DFT results

Within DFT-PBE, In2H2Cl3F in Fmmm is found to have an average nearest-neighbor distance around Cl (CN = 2) of 2.565 angstrom.
Within DFT-PBEsol, Li4H8O4Br3Cl in Pm is found to have an average nearest-neighbor distance around Cl (CN = 2) of 2.193 angstrom and an average nearest-neighbor distance around Br (CN = 2) of 2.264 angstrom.
Li4H8O4BrCl3 in Pm was studied in DFT-PBEsol, where its average nearest-neighbor distance around Cl (CN = 2) equals 2.135 angstrom and its average nearest-neighbor distance around Br (CN = 2) equals 2.215 angstrom.
Cs2Mg2Cl3I3 in Pm was studied in DFT-PBEsol, where its average nearest-neighbor distance around Cl (CN = 2) equals 2.464 angstrom.